DFT results

formula, case, theory, remark, result
"o-phase Hf0.5Zr0.5O2 MIM stack (TiN(111) electrodes, O excess of 5.6 atoms nm⁻²)", added F atom (bonded to 1 Ti at 2.12 Å and 2 Zr at 2.14 to 2.25 Å; 2.1 Å into the orthorhombic Hf0.5Zr0.5O2 from the electrode's outer plane that the polarization points away from) at interstitial F (2.1 Å into the orthorhombic Hf0.5Zr0.5O2 from the electrode's outer plane that the polarization points away from) in a stack, r²SCAN, one small model of the interface; the oxide has a head-to-head domain wall, Bader charge of F (ground state) -0.79 e; gain of electrons on the atom with a core hole (in the bands within about 1 eV of the Fermi level) 0.00
amorphous HfO2 with 6.7 F per nm², "surface F atom (bonded to Hf, and to Ta of the adsorbate; 2.0 Å below the adsorbate-free surface's top heavy atom) beside intact adsorbed TaCl5, coverage 0.84 per nm²", r²SCAN on r²SCAN+rVV10 geometries, "one small patch, and a learned potential made the glass; the surface is metastable, as it has a lower form", "Bader charge of F (ground state) -0.75 e; Bader charge of F (with the core hole, counting its charge) -0.04 e"
"bare Ge(100), with buckled dimers (p(2×2))", "F atom (in F2S; bonded to S; one of 2 alike) of reacted SF4 (split into F2S (on Ge) and 2 × F (on Ge)), coverage 0.78 per nm²", r²SCAN on r²SCAN+rVV10 geometries, other products may be lower, Bader charge of F (ground state) -0.64 e; range of the initial-state F 1s shifts over the like atoms (highest less lowest) 0.26 eV
one additional F atom incorporated in an amorphous W64B20N16 matrix, "individual cell, minimum-energy site, local environment: W at 2.10, 2.38, 2.39 Å", r²SCAN, "a most stable site has a host atom moved to another place, and a lower one may have been missed; a learned potential made the glass", Bader charge of F -0.78 e; rough partial volume of F 10.5 Å³; largest displacement of a host atom (one of N) 2.32 Å
partially F-terminated AlN(0001) (three F to every four top Al atoms), "surface F atom (bonded to Al, and to Mo of the adsorbate; 0.1 Å below the adsorbate-free surface's top heavy atom) beside intact adsorbed MoO2Cl2, at a coverage of 1.00/nm²", r²SCAN on r²SCAN+rVV10 geometries, the slab has an unscreened polarization field; a bond of the surface opens, "Bader charge of F (ground state) -0.83 e; Bader charge of F (with the core hole, counting its charge) -0.05 e"
bare Ta(110), "F atom (bonded to 3 Ta of the surface; one of 2 alike) of reacted NF3 (split into N (on Ta) and 3 × F (on Ta)), coverage 0.81 per nm²", r²SCAN on r²SCAN+rVV10 geometries, other products may be lower, "Bader charge of F (ground state) -0.77 e; Bader charge of F (with the core hole, counting its charge) -0.09 e; adsorbate's gain of Bader electrons with the core hole (which overstates the charge transfer) 0.32; range of the initial-state F 1s shifts over the like atoms (highest less lowest) 0.08 eV"